With r2SCAN on HSE06 geometries, we obtain for a Fe interstitial defect in corundum (Al2O3) (Q = 0, S = 1, ~S6) a total spin population on the Al atoms of -0.06 electrons, a total spin population on the Fe atoms of 1.92 electrons and a total spin population on the O atoms of 0.14 electrons.